Calculated properties

Within r2SCAN+rVV10, tetragonal C2TaV (P4/mmm) (remark: doubtful: it includes the strain energy of another functional's geometry) is found to have a mixing energy relative to TaC and VC in the Fm-3m structure of 49.34 meV atom⁻¹.